First-principles data

PdCaNaH₆ (F-43m, no. 216) by linear response in PBEsol -> electron-phonon coupling λ 0.49
PdMgP (F-43m, no. 216) by DFT-r2SCAN -> formation energy -0.55 eV/atom